DFT results

When the etch step (*O)SiF3 + Cl(g) → *O• + SiClF3(g) (Cl• breaking the last Si-O back bond, from the Si side; once the site has reacted with 2 HF) on amorphous SiO2 with 4.1 F per nm² (at a site where one Si atom starts bonded to F at 1.56, F at 1.57, F at 1.57, O at 1.60 Å, 1.45 nm² cell) is calculated with r2SCAN+rVV10 (remark: this method missed its lab check on barriers; one patch of a glass that a learned potential made; one site of one small amorphous model; semilocal DFT tends to lower or remove radicals' barriers; the surface is metastable, as it has a lower form; without the halogen atom's spin-orbit coupling), the transition-state energy (relative to the separated reactants) is 1.11 eV.